Calculated properties

crystal, symmetry, theory, formation energy per atom [eV per atom]
palladium silver phosphide (Pd5AgP), #123, PET-OMat-S (machine-learned potential), -0.32
Co3P2O8, #64, DFT-PBEsol, -1.58